formula; symmetry; system; theory; mean lattice thermal conductivity at 300 K [W/(m K)]; lattice thermal conductivity across the c axis at 300 K [W/(m K)]; mean lattice thermal conductivity at 300 K with a single isotope of each element [W/(m K)]
tetragonal ordered Ga0.4Al0.6N; I4/mmm; 4 GPa; PET-OMAD-S (machine-learned potential); 25.45; 27.66; 25.59